Simulation summary

According to PET-OMAD-S (machine-learned potential), Sb substituting for Ge in tetragonal SrCd₂Ge₂ in I4/mmm, no. 139 (substituted fraction x = 1/10) has a substitution energy of 0.07 eV.

According to DFT (PBEsol), Mo substituting for Ta in monoclinic Ti₃Ta₂C₄ in C2/m, no. 12 (substituted fraction x = 1/6) has a density of states within about 0.4 eV of the Fermi level of 0.337 states/eV per atom.

At the HSE06+D3(BJ) level, trigonal Li₂RuBr₆ in P3̄1m, no. 162 shows a largest spin moment on one atom of 1.617 μB.

At the MACE-MPA-0 (machine-learned potential) level, Zr3ZnIn2 in P4/mmm shows a shear modulus (Hill average) of 44.66 GPa, a Young's modulus (Hill average) of 115.9 GPa, an elastic constant C11 of 142.2 GPa, an elastic constant C12 of 62.23 GPa, an elastic constant C13 of 79.90 GPa and an elastic constant C33 of 133.2 GPa.